Simulation summary

low-density non-crystalline InGaZnO4 (mass density 5.24 g/cm³), In atom (bonded to 5 O at 2.06 to 2.20 Å), melt-quench model no. 4, without defects
functional: HSE06 on r2SCAN geometries
remark: such values missed their lab check, which had only other elements; a learned potential made the glass; the sign means little, as η is near 1
quadrupole coupling C_Q of ¹¹⁵In: 154 MHz